Calculated properties

- Na2Ga2GeSe6 (space group Fdd2), (100) surface, ending in Se over Na, from the bulk band edges: HSE06 hybrid DFT EA 3.63 eV
- dysprosium(III) oxide (Dy2O3) (space group Ia-3), substitutional fluorine on the oxygen site (F_O): DD-RSH-CAM (remark: further charges may be stable) emission linewidth at 300 K for hole capture by the 0 charge state 0.69 eV
- D024 TiPd3, single molybdenum impurity atom: r2SCAN meta-GGA (remark: it replaces Ti; with a chemical potential of -2.16 eV for the replaced atom) solution energy referenced to the solute's elemental chemical potential 0.76 eV
- CuAu-ordered GaAlN2, nitrogen vacancy (V_N): r²SCAN with HSE06 band edges emission linewidth at 300 K for hole capture by the 0 charge state 0.54 eV
- Mg5CdO6 (space group C2/m), Al on Mg's site, site 2a at 0 0 0, in the growth that favours it most: r²SCAN with HSE06 band edges charge-state +1 formation energy (E_F at the VB maximum) -1.88 eV, charge-state 0 formation energy (E_F at the VB maximum) 2.65 eV
- SrRu2O6 (space group P-31m), neutral strontium vacancy (V_Sr), Sr-rich: r2SCAN meta-GGA formation energy before geometry optimization 10.10 eV, total magnetic moment change ΔM 0.0 Bohr magnetons
- (100) SrCa15 surface (space group P4/mmm), terminated by SrCa7 over 8 Ca: r2SCAN meta-GGA workfunction 2.74 eV
- h-boron nitride, zinc interstitial defect (Zn_i): HSE06 hybrid DFT (2+/+) double donor level above the valence band 2.33 eV, (2+/+) double donor level below the conduction band 3.19 eV, (+/0) donor level above the valence band 2.93 eV, (+/0) donor level below the conduction band 2.59 eV, (0/−) acceptor level above the valence band 5.37 eV, (0/−) acceptor level below the conduction band 0.15 eV
- MgCo2Si (space group P4/mmm), (110) surface, ending in MgCo2Si over MgCo2Si: r2SCAN meta-GGA μ_loc (topmost Co atoms) 1.22 Bohr magnetons
- ZrGe2F8 (space group C2/m): r²SCAN+rVV10 computed monolayer bandgap E_g 4.99 eV, computed E_g,dir (monolayer) 5.02 eV
- barium monotelluride (BaTe) (space group P6_3/mmc), hydrogen interstitial defect (H_i), in the growth that favours it most: r²SCAN+rVV10 with HSE06 band edges charge-state +1 formation energy (E_F at the VB maximum) 0.92 eV, charge-state -1 formation energy (E_F at the VB maximum) 2.38 eV
- Be2TeSe (space group I-42d), tellurium vacancy (V_Te): r²SCAN with HSE06 band edges (2+/+) double donor level above the valence band 1.47 eV, (2+/+) double donor level below the conduction band 1.49 eV, (+/0) donor level above the valence band 1.69 eV, (+/0) donor level below the conduction band 1.27 eV, (0/2−) transition level above the valence band 2.43 eV, (0/2−) transition level below the conduction band 0.52 eV